First-principles data

## MoAl2 in Cmcm
r2SCAN meta-GGA results
lattice parameter a: 3.686 Å
b lattice parameter: 13.29 Å
unit-cell edge length c: 3.678 Å

## Ta3RhCo8 in P2/m, Sc_Ta (next to 12 Co), 1 out of 6
DFT (PBEsol) results
substitution energy: 0.7 eV

## YGeS(1 0 1) in P4/nmm, t_film = 6.9 Å
HSE06 hybrid DFT results
valence band maximum below the vacuum level: 5.3 eV

## CoNiCu3 in I4mm
EAM (force field) results
isotropic shear modulus μ (Hill approximation): 60.16 GPa
Hill-averaged Young's modulus: 157.4 GPa
elastic tensor component C11: 248.6 GPa
elastic tensor component C12: 57.68 GPa
elastic tensor component C13: 112.7 GPa
elastic tensor component C33: 169.7 GPa

## AgCu3In(0 0 1) in P-1, t_film = 18.2 Å
N12 results
remark: doubtful: it includes the strain energy of another functional's geometry
surface energy per unit area: 1.0 J/m^2

## AlB2-type HfB2 in P6/mmm, Ir_Hf, 1 out of 8
r2SCAN meta-GGA results
lattice parameter a: 3.129 Å
unit-cell edge length c: 3.463 Å
mean distance between the dopant and its 12 nearest neighbours: 2.538 Å
change in average atomic volume: -0.580 %

## Ta5Mo in P4/mmm
PET-OMat-S (machine-learned potential) results
formation energy per atom: -0.1 eV per atom

## V2Te9 in C2/c
r2SCAN+D3(BJ) results
lattice parameter a: 11.30 Å
b lattice parameter: 13.54 Å
unit-cell edge length c: 8.908 Å